First-principles data

Q: What does LDA give for perovskite SrTiO3 ((111) film at 0% biaxial strain, space group P-1, pseudocubic axes a ≤ b ≤ c, single domain at 0 K and fixed strain) (remark: the same calculation in r2SCAN+rVV10 missed its lab check; a very soft mode makes the permittivity uncertain normal to the film; functionals disagree over twofold along one direction; functionals disagree on whether it's polar; omits the quantum motion that keeps real SrTiO3 non-polar)?
A: The orientationally averaged static dielectric constant is 930, the out-of-plane static dielectric constant is 660, the static εr (E ∥ a) is 1130, the total (electronic + ionic) dielectric constant along b is 1220 and the c-axis static dielectric constant is 459.

Q: What does r²SCAN+rVV10 give for Ti-doped polar orthorhombic ZrO2 (Pca2₁) with Ti on 6.25% of cation sites ((111)-oriented film at +2% biaxial strain, single Zr30Ti2O64 special quasirandom structure) (remark: not checked against measurements)?
A: The average clamped static dielectric constant is 30.2, the out-of-plane static dielectric constant at fixed strain is 29.7, the mean optical dielectric constant is 5.12, the static dielectric tensor component ε11 at fixed strain, with 1 along the long axis a is 23.0, the ε22^S (static) is 32.4 and the static dielectric constant along the polar c axis at fixed strain is 35.0.

Task: estimate the r²SCAN+rVV10 with PBEsol's Born charges and ε∞ result for a (111) superlattice composed of the perovskites SrTiO3 and LaAlO3 (3 and 1 cation planes in turn, stress-free, space group P1, pseudocubic axes a ≤ b ≤ c, single domain at 0 K and fixed strain) (remark: this method missed its lab check; a very soft mode makes the permittivity uncertain normal to the layers; the cell is polar, so this may be a frozen ferroelectric's response; omits the quantum motion that keeps real SrTiO3 non-polar).
Answer: orientationally averaged static dielectric constant 66.3, out-of-plane static relative permittivity 70.4, static εr (E ∥ a) 62.8, total (electronic + ionic) dielectric constant along b 69.3 and c-axis static dielectric constant 66.8

Q: What does LDA give for m-phase ZrO2 (P21/c) with a cerium content of 3.12% of all cations (0 GPa, Zr31CeO64 quasirandom supercell, single configuration)?
A: The average clamped static dielectric constant is 19.9, the ε_min^S (static, smallest principal value) is 16.3, the intermediate principal value of the clamped static dielectric tensor is 20.7 and the largest principal low-frequency dielectric constant, clamped (fixed strain) is 22.7.

Q: What does LDA give for the perovskite polymorph of SrTiO3 ((001) film clamped to the lattice of LaNiO3, space group I4cm, pseudocubic axes a ≤ b, single domain at 0 K and fixed strain) (remark: the same calculation in r2SCAN+rVV10 missed its lab check; the cell is polar, so this may be a frozen ferroelectric's response; omits the quantum motion that keeps real SrTiO3 non-polar)?
A: The orientationally averaged static dielectric constant is 75.6, the out-of-plane static dielectric constant is 64.6, the static εr (E ∥ a) is 81.1, the total (electronic + ionic) dielectric constant along b is 81.1 and the c-axis static dielectric constant is 64.6.

Task: estimate the LDA result for the anatase modification of TiO2 ((112) film, +0.5% epitaxial strain, C2/c phase, ideal anatase axes, a ≤ b, monodomain, at constant strain and T = 0 K) (remark: the same calculation in r2SCAN+rVV10 missed its lab check).
Answer: orientationally averaged static dielectric constant 45.4, out-of-plane static dielectric constant 46.0, static εr (E ∥ a) 54.2, total (electronic + ionic) dielectric constant along b 54.2 and c-axis static dielectric constant 27.8

Task: estimate the r2SCAN result for polar Pca2₁ Hf0.5Zr0.5O2 with cation-site fractions of 12.5% Lu and 12.5% Nb (0 GPa, Hf12Zr12Lu4Nb4O64 quasirandom supercell, single configuration).
Answer: average clamped static dielectric constant 25.6, static dielectric tensor component ε11 at fixed strain, with 1 along the long axis a 21.9, ε22^S (static) 27.9 and static dielectric constant along the polar c axis at fixed strain 26.8

Q: What does PBEsol give for Ta/N co-substituted tetragonal HfO2 of space group P42/nmc, with Ta on 12.5% of cation sites and N on 6.25% of anion sites (0 GPa, Hf28Ta4O60N4 quasirandom supercell, single configuration) (remark: the same calculation in r2SCAN+rVV10 missed its lab check; the tetragonal cell is distorted, and is tetragonal only on average)?
A: The average clamped static dielectric constant is 32.7, the ε_min^S (static, smallest principal value) is 20.3, the intermediate principal value of the clamped static dielectric tensor is 37.0 and the largest principal low-frequency dielectric constant, clamped (fixed strain) is 40.8.

Q: What does PBEsol give for monoclinic Hf0.5Zr0.5O2 (P21/c) (lattice-matched to the polar phase's (001) plane under 0% biaxial strain, own minimum-energy orientation, cation disorder from a single Hf16Zr16O64 SQS) (remark: not checked against measurements)?
A: The average clamped static dielectric constant is 19.4, the static permittivity normal to the film at fixed strain, with its long axis along the film's normal and its twofold axis in the film's plane is 16.1, the mean optical dielectric constant is 5.16, the ε_min^S (static, smallest principal value) is 15.8, the intermediate principal value of the clamped static dielectric tensor is 20.7 and the largest principal low-frequency dielectric constant, clamped (fixed strain) is 21.8.

Q: What does PBEsol give for La/N co-doped SrHfO3 perovskite (1 La replacing Sr and 1 N replacing O per 8 f.u.) (most favorable arrangement found, cell and ions relaxed, space group Pm, pseudo-cubic axes with a ≤ b ≤ c, monodomain fixed-strain response at 0 K) (remark: the same calculation in r2SCAN+rVV10 missed its lab check; the cell is polar, so this may be a frozen ferroelectric's response)?
A: The orientationally averaged static dielectric constant is 32.0, the static εr (E ∥ a) is 31.5, the total (electronic + ionic) dielectric constant along b is 31.1 and the c-axis static dielectric constant is 33.4.

Q: What does r²SCAN+rVV10 give for ZrO2 in the tetragonal P42/nmc structure with Mg replacing 3.12% of the cations, charge-balanced by vacancies on 1.56% of the O sites (lattice-matched to the polar phase's (111) plane under -1% biaxial strain, own minimum-energy orientation, cation disorder from a single Zr31MgO63 SQS) (remark: this method missed its lab check)?
A: The average clamped static dielectric constant is 48.7, the strain-clamped static relative permittivity normal to the film, c axis at about 55° to the normal is 61.3, the ε_min^S (static, smallest principal value) is 19.1, the intermediate principal value of the clamped static dielectric tensor is 46.3 and the largest principal low-frequency dielectric constant, clamped (fixed strain) is 80.7.

Q: What does PBEsol give for ZrO2 in the tetragonal P42/nmc structure with Lu replacing 6.25% of the cations, charge-balanced by vacancies on 1.56% of the O sites (lattice-matched to the polar phase's (111) plane under -2% biaxial strain, own minimum-energy orientation, cation disorder from a single Zr30Lu2O63 SQS) (remark: the same calculation in r2SCAN+rVV10 missed its lab check)?
A: The average clamped static dielectric constant is 38.5, the strain-clamped static relative permittivity normal to the film, c axis at about 55° to the normal is 45.8, the ε_min^S (static, smallest principal value) is 21.7, the intermediate principal value of the clamped static dielectric tensor is 37.9 and the largest principal low-frequency dielectric constant, clamped (fixed strain) is 55.8.

Q: What does r2SCAN give for polar orthorhombic Hf0.5Zr0.5O2 (space group 29) with cation-site Gd at 12.5% and compensating O vacancies on 3.12% of the O sublattice ((111)-oriented film at 0% biaxial strain, single Hf14Zr14Gd4O62 special quasirandom structure) (remark: not checked against measurements)?
A: The average clamped static dielectric constant is 24.9, the out-of-plane static dielectric constant at fixed strain is 24.4, the mean optical dielectric constant is 4.73, the static dielectric tensor component ε11 at fixed strain, with 1 along the long axis a is 21.1, the ε22^S (static) is 25.4 and the static dielectric constant along the polar c axis at fixed strain is 28.3.

Task: estimate the r²SCAN+rVV10 with PBEsol's Born charges and ε∞ result for NaCl-type MgO with 2 Be substituted for Mg per 16 formula units (one quasi-random cell, (001) film clamped to the lattice of NbN, space group P1, pseudocubic axes a ≤ b, single domain at 0 K and fixed strain) (remark: this method missed its lab check; r2SCAN+rVV10 misses the rise in permittivity seen in real (Be,Mg)O films).
Answer: orientationally averaged static dielectric constant 14.9, out-of-plane static dielectric constant 7.28, static εr (E ∥ a) 18.6, total (electronic + ionic) dielectric constant along b 18.8 and c-axis static dielectric constant 7.28

Task: estimate the r²SCAN+rVV10 with PBEsol's Born charges and ε∞ result for anatase TiO2 with 2 Sc for Ti and 1 O vacancy in 16 formula units (lowest arrangement found, stress-free, space group Pm, the ideal anatase cell's axes a ≤ b, single domain at 0 K and fixed strain) (remark: this method missed its lab check).
Answer: orientationally averaged static dielectric constant 44.0, static εr (E ∥ a) 53.7, total (electronic + ionic) dielectric constant along b 55.6 and c-axis static dielectric constant 22.7

Task: estimate the HSE06 result for polar orthorhombic (Pca21) ZrO2 with Mg on 3.12% of the cation sites and W on 3.12% of the cation sites (stress-free, one quasi-random Zr30MgWO64 cell).
Answer: average clamped static dielectric constant 25.9, static dielectric tensor component ε11 at fixed strain, with 1 along the long axis a 21.3, ε22^S (static) 27.7 and static dielectric constant along the polar c axis at fixed strain 28.6

Task: estimate the r2SCAN result for Gd-doped monoclinic HfO2 (P21/c) with Gd on 6.25% of cation sites and charge-compensating vacancies on 1.56% of O sites (0 GPa, Hf30Gd2O63 quasirandom supercell, single configuration).
Answer: average clamped static dielectric constant 17.5, ε_min^S (static, smallest principal value) 14.9, intermediate principal value of the clamped static dielectric tensor 18.0 and largest principal low-frequency dielectric constant, clamped (fixed strain) 19.7

Q: What does LDA give for HfO2 in the tetragonal P42/nmc structure with Lu replacing 18.8% of the cations, charge-balanced by vacancies on 4.69% of the O sites (0 GPa, Hf26Lu6O61 quasirandom supercell, single configuration) (remark: the same calculation in r2SCAN+rVV10 missed its lab check; the tetragonal cell is distorted, and is tetragonal only on average; nearer to cubic than to tetragonal)?
A: The average clamped static dielectric constant is 26.8, the ε_min^S (static, smallest principal value) is 24.9, the intermediate principal value of the clamped static dielectric tensor is 25.7 and the largest principal low-frequency dielectric constant, clamped (fixed strain) is 29.7.

Q: What does HSE06 give for the monoclinic polymorph of HfO2 (P21/c) with 12.5% overall cation-site Ce occupancy built up by filling adjacent cation layers in turn parallel to the bc plane of the polar phase (σ = 0, Hf28Ce4O64 supercell)?
A: The average clamped static dielectric constant is 18.7, the ε_min^S (static, smallest principal value) is 15.9, the intermediate principal value of the clamped static dielectric tensor is 19.1 and the largest principal low-frequency dielectric constant, clamped (fixed strain) is 21.0.

Q: What does r2SCAN give for La-doped monoclinic Hf0.5Zr0.5O2 (P21/c) with 6.25% of cation sites doped, charge-compensating O vacancies on 1.56% of O sites and uncompensated O vacancies on a further 1.56% (0 GPa, Hf15Zr15La2O62 quasirandom supercell, single configuration) (remark: not checked against measurements)?
A: The average clamped static dielectric constant is 20.1, the mean optical dielectric constant is 5.07, the ε_min^S (static, smallest principal value) is 16.8, the intermediate principal value of the clamped static dielectric tensor is 20.8 and the largest principal low-frequency dielectric constant, clamped (fixed strain) is 22.8.

Task: estimate the PBEsol result for polar orthorhombic ZrO2 (space group 29) with cation-site Ba at 3.12% and compensating O vacancies on 1.56% of the O sublattice ((001)-oriented film at +2% biaxial strain, single Zr31BaO63 special quasirandom structure) (remark: not checked against measurements).
Answer: average clamped static dielectric constant 29.7, out-of-plane static dielectric constant at fixed strain 31.0, mean optical dielectric constant 5.47, static dielectric tensor component ε11 at fixed strain, with 1 along the long axis a 24.8, ε22^S (static) 33.3 and static dielectric constant along the polar c axis at fixed strain 31.0

Task: estimate the LDA result for polar orthorhombic (Pca21) HfO2 with Y on 6.25% of the cation sites and Nb on 6.25% of the cation sites (stress-free, one quasi-random Hf28Y2Nb2O64 cell).
Answer: average clamped static dielectric constant 22.2, static dielectric tensor component ε11 at fixed strain, with 1 along the long axis a 19.9, ε22^S (static) 24.6 and static dielectric constant along the polar c axis at fixed strain 21.9

Q: What does HSE06 give for Sb-doped monoclinic Hf0.5Zr0.5O2 (P21/c) with Sb on 18.8% of cation sites and charge-compensating vacancies on 4.69% of O sites (0 GPa, Hf13Zr13Sb6O61 quasirandom supercell, single configuration)?
A: The average clamped static dielectric constant is 21.6, the ε_min^S (static, smallest principal value) is 18.4, the intermediate principal value of the clamped static dielectric tensor is 21.5 and the largest principal low-frequency dielectric constant, clamped (fixed strain) is 25.1.

Q: What does LDA give for tetragonal (P42/nmc) Hf0.5Zr0.5O2 with La on 6.25% of the cation sites and compensating vacancies on 1.56% of the O sites (clamped to the polar phase's (111) plane at +3% biaxial strain, in its own lowest orientation, one quasi-random Hf15Zr15La2O63 cell) (remark: the same calculation in r2SCAN+rVV10 missed its lab check; the tetragonal cell is distorted, and is tetragonal only on average)?
A: The average clamped static dielectric constant is 32.6, the strain-clamped static relative permittivity normal to the film, c axis at about 55° to the normal is 31.7, the ε_min^S (static, smallest principal value) is 24.4, the intermediate principal value of the clamped static dielectric tensor is 33.4 and the largest principal low-frequency dielectric constant, clamped (fixed strain) is 39.9.